bare β-Ga2O3(010), top Ga atom (originally bonded to 3 O) carrying 3 Cl and 1 TMEDA (the surface has 3 H on its O atoms; TMEDA = tetramethylethylenediamine), 1.37 nm² cell by r²SCAN+rVV10 (remark: a state may be metastable; the surface is metastable, as it has a lower form) → outward shift of the Ga atom 1.95 Å, residual coordination number of the Ga atom to the surface 2